Calculated properties

crystal; system; theory; remark; enthalpy of reaction at 298 K [eV]
the reaction Mo(N(CH3)2)4(g) + 6 SiH2I2(g) → MoSi2(s) + 4 SiHI3(g) + 4 CH3NCH2(g) + 6 H2(g); -; CCSD(T) with measured sublimation enthalpies and rev-vdW-DF2's formation energy of the solid; -; -0.03
reaction 5 Ni(CH2CHCH2)Cp(g) + 8 AlCl3(g) + 29/2 H2(g) → Ni5Al3(s) + 5 AlCp(g) + 5 C2H2(g) + 5 CH4(g) + 24 HCl(g); -; ωB97M(2) with measured sublimation enthalpies and rev-vdW-DF2's formation energy of the solid; the same calculation in ωB97M-V missed its lab check; 32.56
reaction Ir(CH2CHCHCH2)Cp(g) + 2/3 O2(g) → Ir(s) + CpH(g) + 5/6 CH2CHCHCH2(g) + 2/3 CO2(g); -; ωB97M(2) with measured sublimation enthalpies; the same calculation in ωB97M-V missed its lab check; -2.30
reaction Rh(hfac)(CO)2(g) + 10/3 O3(g) + 5/2 H2(g) → Rh(s) + 7 CO2(g) + 6 HF(g); hfac: hexafluoroacetylacetonate; ωB97M(2) with measured sublimation enthalpies; the same calculation in ωB97M-V missed its lab check; -31.68
overall reaction WBr5(g) + (5/3) (CH3)2NNH2(g) → W(s) + (5/3) CH3NCH2(g) + (5/6) N2(g) + 5 HBr(g); -; CCSD(T) with measured sublimation enthalpies; -; 0.18
reaction Ni(acac)2(g) + SiH4(g) → NiSi(s) + 2 Hacac(g) + H2(g); Hacac: acetylacetone (enol), acac: acetylacetonate; CCSD(T) with measured sublimation enthalpies and rev-vdW-DF2's formation energy of the solid; -; -1.43
the reaction TiCpCl3(g) + 15 AlH(CH3)2(g) → Al3Ti(s) + AlCp(g) + 10 Al(CH3)3(g) + AlCl3(g) + 15/2 H2(g); -; ωB97M-V with measured sublimation enthalpies and rev-vdW-DF2's formation energy of the solid; this method missed its lab check; -6.36
process that consumes TiBr4(g), 2 SiHCl3(g) and 4 H2(g) to deposit TiSi2(s) and evolve 4 HBr(g) and 6 HCl(g); -; CCSD(T) with measured sublimation enthalpies and rev-vdW-DF2's formation energy of the solid; -; 6.90
reaction NiCp(NO)(g) + 2 SiH4(g) → NiSi2(s) + 1/2 CpH(g) + 5/4 C2H4(g) + NH3(g) + H2O(g); -; CCSD(T) with measured sublimation enthalpies and rev-vdW-DF2's formation energy of the solid; -; -4.78
Co(CO)3(NO) + SiH2I2 reaction Co(CO)3(NO)(g) + 2 SiH2I2(g) → CoSi2(s) + 3 CO(g) + NO(g) + 4 HI(g); -; ωB97M(2) with measured sublimation enthalpies and rev-vdW-DF2's formation energy of the solid; the same calculation in ωB97M-V missed its lab check; 5.11
reaction Ru(dmbd)(CO)3(g) + 17/3 O3(g) → Ru(s) + 6 CO2(g) + 3 CO(g) + 5 H2O(g); dmbd: 2,3-dimethylbutadiene; ωB97M(2) with measured sublimation enthalpies; the same calculation in ωB97M-V missed its lab check; -44.98
reaction Ni(acac)2(g) + 16 O3(g) → Ni(s) + 10 CO2(g) + 7 H2(g) + 16 O2(g); acac: acetylacetonate; ωB97M-V with measured sublimation enthalpies; this method missed its lab check; -62.52
reaction 2 Ni(CH2CHCH2)2(g) + 3 SiH2Cl2(g) -> Ni2Si(s) + 2 SiHCl3(g) + 4 CH3CHCH2(g), per formula unit of Ni2Si; -; CCSD(T) with measured sublimation enthalpies and rev-vdW-DF2's formation energy of the solid; -; -4.78
reaction 2 Ni(EtCp)2(g) + 3 AlI3(g) + 5/2 H2(g) → Ni2Al3(s) + 4 cyclo[C(CHCH3)CHCHCHCH](g) + 9 HI(g); -; ωB97M-V with measured sublimation enthalpies and rev-vdW-DF2's formation energy of the solid; this method missed its lab check; 8.38
the reaction Nb(CH3)3Cl2(g) + 9/4 SiH3CH3(g) → NbSi2(s) + 1/4 SiCl2(g) + 21/4 CH4(g) + 3/2 HCl(g); -; ωB97M(2) with measured sublimation enthalpies and rev-vdW-DF2's formation energy of the solid; the same calculation in ωB97M-V missed its lab check; -4.23
the reaction 5 Ti(C6H6)2(g) + 3 Si2H6(g) → Ti5Si3(s) + 10 C6H6(g) + 3 H2(g) + 3 SiH4(g); -; ωB97M-V with measured sublimation enthalpies and rev-vdW-DF2's formation energy of the solid; this method missed its lab check; -11.36
the reaction 5 MoOCl4(g) + 26 SiH3Cl(g) → Mo5Si3(s) + 5 SiCl4(g) + 13 SiCl2(g) + 5 SiO(g) + 39 H2(g); -; CCSD(T) with measured sublimation enthalpies and rev-vdW-DF2's formation energy of the solid; -; 1.34
reaction Co(acac)3(g) + 1/3 Si3H8(g) → CoSi(s) + 9/2 C2H4(g) + 6 CO(g) + 17/6 H2(g); acac: acetylacetonate; ωB97M(2) with measured sublimation enthalpies and rev-vdW-DF2's formation energy of the solid; the same calculation in ωB97M-V missed its lab check; 6.92
reaction 5/3 Al(CH3CH(CH2)CH3)3(g) + Co(tmeda)Cl2(g) → CoAl(s) + 2/3 AlCl3(g) + tmeda(g) + 5 CH3C(CH2)CH3(g) + 5/2 H2(g); tmeda: tetramethylethylenediamine; ωB97M-V with measured sublimation enthalpies and rev-vdW-DF2's formation energy of the solid; this method missed its lab check; 1.50
reaction MoH2Cp2(g) + 14 H2(g) → Mo(s) + 10 CH4(g); -; CCSD(T) with measured sublimation enthalpies; -; -10.72
reaction Sc(acac)3(g) + 1/3 Si3H8(g) → ScSi(s) + 9/4 CH3C(O)CHCCH2(g) + 15/4 CO(g) + 61/12 H2(g); acac: acetylacetonate; ωB97M-V with measured sublimation enthalpies and rev-vdW-DF2's formation energy of the solid; this method missed its lab check; 12.70
reaction 1/2 [Cu(Me-amd)]2(g) + 1/4 O3(g) → Cu(s) + 3/4 HMe-amd(g) + 1/4 CH3NC(CH3)NCO(g) + 1/4 O2(g); HMe-amd: N,N'-dimethylacetamidine, Me-amd: N,N'-dimethylacetamidinate; ωB97M-V with measured sublimation enthalpies; this method missed its lab check; -1.27
the reaction 5 Ti(N(CH3)2)4(g) + 2 Si2Cl6(g) → Ti5Si4(s) + 20 CH3NCH2(g) + 4 H2(g) + 12 HCl(g); -; CCSD(T) with measured sublimation enthalpies and rev-vdW-DF2's formation energy of the solid; -; 30.71
the reaction PtF6(g) + 3 H2O(g) → Pt(s) + 3/2 O2(g) + 6 HF(g); -; ωB97M(2) with measured sublimation enthalpies; the same calculation in ωB97M-V missed its lab check; -3.39
the reaction Ni(CH2CHCH2)2(g) + 3 Al(CH3)3(g) → NiAl(s) + 2 Al(CH2CHCH2)(CH3)2(g) + 5/4 C2H4(g) + 5/2 CH4(g); -; CCSD(T) with measured sublimation enthalpies and rev-vdW-DF2's formation energy of the solid; -; -2.08